DFT results

## chalcopyrite BeGeP₂(110), sites: 1
the study of adsorption in the RPA (on RPBE's orbitals and r²SCAN's structures) results
oxygen adsorption energy in the random phase approximation: -0.17 eV
sulfur adsorption energy in the random phase approximation: -0.36 eV
oxygen adsorption energy minus sulfur adsorption energy within the random-phase approximation (RPA): 0.18 eV